Computed values

Calculations on Se_I (site 2 of 5) in CdI₂ in P3̄m1 (1/30 substitution) with HISS yield a calculated widest gap near the Fermi level of 1.835 eV, a calculated gap between filled and empty levels of 1.466 eV, a net spin moment of the cell of 1 μB and a largest spin moment on one atom of 0.625 μB. When undoped CdI2 (phase not stated) is measured, the band gap is 3.48 eV. Calculations on Se substituting for Te in Cd2Zn2S3Te in R3m (1 in 4) with HSE06 yield a calculated widest gap near the Fermi level of 0.759 eV and a calculated gap between filled and empty levels of 0.759 eV.